DFT results

Crystal; Space group; System; Method; Theoretical smallest direct gap [eV]
CdHg3ZnSe5; Imm2; (010) slab, 8.5 Å film; PBEsol; 0.768